Q: What does PET-MAD-S 1.6 (machine-learned potential) give for trigonal HgGeBi2 [No. 156]?
A: The energy of formation is 0.24 eV per atom.

Q: What does SevenNet-l3i5 (machine-learned potential) give for rhombohedral Ru2FeNiSi8 [No. 160]?
A: The energy of formation is -0.41 eV per atom.

Q: What does MACE-MPA-0 (machine-learned potential) give for cubic Sr2CdOsO6 [No. 225]?
A: The energy of formation is -1.93 eV per atom.

Q: What does LDA give for NbMo3Se8 [P-6m2] (remark: doubtful: it includes the strain energy of another functional's geometry)?
A: The energy of formation is -0.75 eV per atom.

Q: What does r²SCAN+rVV10 give for monoclinic ordered WSe0.5Te1.5 [No. 12] (remark: doubtful: it includes the strain energy of another functional's geometry)?
A: The energy of formation is -0.19 eV per atom.

Q: What does SCAN give for tetragonal NbAs (niobium arsenide) [No. 109] (remark: doubtful: it includes the strain energy of another functional's geometry)?
A: The energy of formation is -0.77 eV per atom.

Task: estimate the rev-vdW-DF2 result for hexagonal WTaSe2Te2 [No. 187].
Answer: energy of formation -0.43 eV per atom

Task: estimate the r²SCAN result for hexagonal TiC (titanium monocarbide) [No. 194] (remark: doubtful: it includes the strain energy of another functional's geometry).
Answer: energy of formation -0.78 eV per atom
Measurements on TiC (NaCl type, Fm-3m) find a formation enthalpy of -185 kJ/mol (298 K).

Q: What does GGA-PBEsol give for trigonal ordered Ga0.5Al0.5N [No. 156]?
A: The energy of formation is -1.07 eV per atom.

Task: estimate the PET-MAD-S 1.6 (machine-learned potential) result for tetragonal LuVN2F2 [No. 115].
Answer: energy of formation -2.09 eV per atom

Q: What does SevenNet-0 (machine-learned potential) give for cubic antiperovskite Ca3GeO?
A: The energy of formation is -1.60 eV per atom.

Q: What does MACE-MPA-0 (machine-learned potential) give for monoclinic NaMgAlO3 [No. 15]?
A: The energy of formation is -2.44 eV per atom.